Computed values

In experiments on MnAs (phase not stated), the saturation moment per atom is 1.7 μB (saturation moment at 0 K). With DFT-r2SCAN, we obtain for MnAs (space group Fm-3m) a total magnetic moment per atom of 1.99 μ_B/atom.
With DFT-HSE06, we obtain for Ba$_3$Cu$_2$ScInO$_5$Te$_2$ (space group Cmmm) a total magnetic moment per atom of 0.00 μ_B/atom.
With DFT-r2SCAN, we obtain for HfAsN (space group Cmcm) a total magnetic moment per atom of 0.00 μ_B/atom.
Calculations on Lu$_7$MgW$_4$O$_{24}$ (space group P1) with r2SCAN+U (remark: the magnetic order is undecided) yield a total magnetic moment per atom of 0.03 μ_B/atom.
Calculations on Y$_2$ReIr$_3$ (space group R$\bar{3}$m) with DFT-r2SCAN yield a total magnetic moment per atom of 0.00 μ_B/atom.
Calculations on Mg3Pt3Au2B (space group C2/m) with DFT-r2SCAN yield a total magnetic moment per atom of 0.00 μ_B/atom.
Calculations on Ni$_6$PdSi (space group P4/mmm) with DFT-r2SCAN yield a total magnetic moment per atom of 0.37 μ_B/atom.
Calculations on BiAlI4Br2 (space group P-1) with r2SCAN+rVV10 yield a total magnetic moment per atom of 0.00 μ_B/atom.
With DFT-r2SCAN, we obtain for TiMoGa$_6$ (space group P4/mmm) a total magnetic moment per atom of 0.00 μ_B/atom.
Calculations on MoTeSe (space group P6$_3$mc) with r2SCAN+rVV10 yield a total magnetic moment per atom of 0.00 μ_B/atom.
With DFT-r2SCAN, we obtain for Mn$_6$Co$_{13}$ (space group R$\bar{3}$) a total magnetic moment per atom of 2.32 μ_B/atom.
With r2SCAN+rVV10, we obtain for TaSe (space group R$\bar{3}$m) a total magnetic moment per atom of 0.00 μ_B/atom.
With DFT-r2SCAN, we obtain for HoAgO$_2$ (space group R$\bar{3}$m) (remark: 4f moments left out) a total magnetic moment per atom of 0.00 μ_B/atom.
Calculations on Zr(BH4)2F2 (space group Fmm2) with r2SCAN+rVV10 yield a total magnetic moment per atom of 0.00 μ_B/atom.
Calculations on Ag$_6$Mn$_5$PoF$_{36}$ (space group P1) with r2SCAN+U (remark: the magnetic order is undecided) yield a total magnetic moment per atom of 0.23 μ_B/atom.
Calculations on Cu5Au4Si (space group Cmmm) with DFT-r2SCAN yield a total magnetic moment per atom of 0.00 μ_B/atom.
With HSEsol, we obtain for MgBe2Te3 (space group Cc) a total magnetic moment per atom of 0.00 μ_B/atom.
Calculations on SnS (space group I$\bar{4}$) with r2SCAN+rVV10 yield a total magnetic moment per atom of 0.00 μ_B/atom.
With DFT-r2SCAN, we obtain for LaCoN (space group P4$_2$/mmc) a total magnetic moment per atom of 0.00 μ_B/atom.
With r2SCAN+rVV10, we obtain for AgBi$_4$S$_7$ (space group P$\bar{3}$m1) a total magnetic moment per atom of 0.00 μ_B/atom.
Calculations on Ca$_2$Ag$_3$SbO$_6$ (space group C2/m) with DFT-HSE06 yield a total magnetic moment per atom of 0.00 μ_B/atom.
With r2SCAN+rVV10, we obtain for SrYO (space group C2/m) a total magnetic moment per atom of 0.00 μ_B/atom.
With DFT-r2SCAN, we obtain for MgAl$_2$As$_2$Te (space group Cmc2$_1$) a total magnetic moment per atom of 0.00 μ_B/atom.
With DFT-r2SCAN, we obtain for Mo$_5$InB$_5$ (space group Cmcm) a total magnetic moment per atom of 0.00 μ_B/atom.